Simulation summary

crystal & symmetry & system & functional & workfunction [eV] \\
\hline
Hf6NiSe2 & P-62m & (10-10) surface, 6.3 Å film & r2SCAN & 3.83 \\